Computed values

compound & space group & case & method & remark & ionization energy [eV] \\
\hline
(11$\bar{2}$0) Al$_2$O$_3$ surface & R3m & slab thickness = 7.5 Å & PBE & - & 6.56 \\
Cd2AsCl & P3m1 & (11-20) surface, 6.7 Å film & PBE & - & 5.26 \\
Zn$_2$GeP$_2$Cl$_2$ & C2 & 2D sheet, layer count 1 & PBE+D3(BJ) & doubtful & 4.91 \\
(100) CaMnO$_3$ surface & Pnma & slab thickness = 10.7 Å & PBE & not the ground state & 5.48 \\
1T-SnSe2 & P-3m1 & sheet, 3 layers & LDA & - & 6.03 \\
InGaSSe & - & sheet & LAK & doubtful & 6.19 \\
(001) LiScO$_2$ surface & P4$_1$2$_1$2 & slab thickness = 8.2 Å & HSE06 & - & 5.95 \\
(11$\bar{2}$0) Pb$_4$SnS$_2$Te$_3$ surface & R$\bar{3}$m & slab thickness = 4.4 Å & PBEsol & - & 4.75 \\